Be2Sn2P3Bi in C2 | vdW-DF2 | bulk modulus: 53 GPa
InAg3P2O8 in C2/m, under biaxial strain of +3% in the (001) plane | DSH | theoretical smallest direct gap: 4.622 eV
YIn3Sc2N6 in P3m1 | DFT-PBEsol | bulk modulus: 187 GPa
IrSc3O6 in R-3, under biaxial strain of +1% in the (0001) plane | DFT (r2SCAN) | hole mass (harmonic mean over directions): 2.366 m_e | energy relative to the unstrained cell: 1.423 meV/atom | mean in-plane stress, positive in tension: 2.091 GPa
In5AlAs3Sb3 in Amm2 | DFT (r2SCAN) (remark: doubtful: this method may have relaxed the cell to another structure than the given one) | volume: 25.5 Å³/atom
LaCu2Ga2 in P4/nmm | AM05+U+SOC | density of states within about 0.2 eV of the Fermi level: 0.672 states/eV per atom
ZnAuY4 in P4/mmm, under biaxial strain of +1.2% in the (001) plane | MACE-MPA-0 (machine-learned potential) | volume: 27.2 Å³/atom
Be3Cd4S6Se in R3m | PET-MAD-S 1.6 (machine-learned potential) | lowest optical phonon at the zone centre (negative if imaginary): 23.85 cm⁻¹